DFT results

cesium potassium silver arsenide (CsKAgAs) in Ama2, no. 40 by SevenNet-0 (machine-learned potential) → cell volume per atom 35 Å3/atom
In2Si2TeS5 in Cm, no. 8 by BEEF-vdW → cell volume per atom 26 Å3/atom